When C on Si's site near the interface of nitrided SiO2 on the polar faces of 4H-SiC (depth 1.9 Å in a-SiO₂ from interface 2, C-face 4H-SiC(000-1)/nitrided SiO₂, site bound to 4 O) is calculated with r²SCAN (remark: one site in one model; the same calculation in HSE06 missed its lab check), the ε(+1/0) − E_VBM, 4H-SiC is 0.15 eV.